Computed values

Task: estimate the GGA-PBEsol result for TiAuAl (P-6m2).
Answer: θD from the mean sound velocity 352.2 K